Task: estimate the PET-MAD-S 1.6 (machine-learned potential) result for Ta4C3Si (space group P63/mmc) (remark: without LO-TO splitting).
Answer: highest-frequency Γ mode without LO–TO splitting 636 cm^-1

Q: What does MACE-MPA-0 (machine-learned potential) give for MgSiSb2 (space group R3m)?
A: The formation energy is 0.07 eV atom⁻¹.

Q: What does PET-MAD-S 1.6 (machine-learned potential) give for WV3N4 (space group P-3m1)?
A: The formation energy is -1.08 eV atom⁻¹.

Task: estimate the r2SCAN+D3(BJ) result for beta-BiI (space group C2/m) (started as C2/m (form 1)) (remark: doubtful: it includes the strain energy of another functional's geometry).
Answer: formation energy -0.51 eV atom⁻¹
Experimentally, BiI (C2/m) has a formation enthalpy of -0.289 eV/atom (298 K).